DFT results

Within HSE06, ordered Hf0.5Zr0.5B (Amm2) is found to have a density of states within about 0.4 eV of the Fermi energy of 0.411 states/eV per atom, a maximum phonon frequency at Γ (simulation cell) of 616.7 cm^-1 and a ΔE_mix vs. Cmcm HfB and Cmcm ZrB of 0.935 meV atom⁻¹.
La6InPb3 intermetallic (Pmm2) was studied in HISS (remark: doubtful: it relaxed to a cell whose proportions differ from the given one's by over 8%), where its density of states within about 0.2 eV of the Fermi energy equals 0.694 states/eV per atom.